Sn on Ga's site with added F near the interface of amorphous SiO2 on amorphous InGaZnO4 (model 2), 2.5 Å into the amorphous InGaZnO4 from interface 1 / HSE06 (remark: one site in one model; this method missed its lab check) / isotropic Sn-119 hyperfine coupling constant of the atom with the largest spin density, charge state +1: -14676.9 MHz